First-principles data

We ran PBE on chalcopyrite GaCuTe₂ and found that its calculated E_gap is 0.20 eV. In the lab, it shows a band gap of 1.2 eV (chalcopyrite, 300 K).
We ran PBEsol on high-temperature tetragonal NbPO₅ and found that its calculated E_gap is 3.19 eV.
When GaAlAsP (Pmm2) (at 3 GPa) is calculated with GW (G0W0@PBE), the calculated E_gap is 1.78 eV.
We ran PBE+D3(BJ) on In₂Sb₂S₃Te₃ (Cm, #8) and found that its calculated E_gap is 0.00 eV.
We ran PBE on HfZrO₄ (P2/c, #13) (lattice fixed to that of ZrTiO₄) and found that its calculated E_gap is 4.44 eV.
We ran GW (G0W0@PBE) on SiGe (Pmma, #51) and found that its calculated E_gap is 0.78 eV. As measured, Si0.5Ge0.5 (alloy, amorphous) has an optical gap of 1.43 eV (film, hydrogenated a-Si,Ge:H, about 50 at.% Ge, magnetron sputtered, Tauc plot).
We ran PBE on SrMgF4 (Cmc21) (+1% biaxial strain in the (001) plane) and found that its calculated E_gap is 6.63 eV.
We ran PBE on TiZrSrBaO₆ (P4₂/m, #84) and found that its calculated E_gap is 2.47 eV.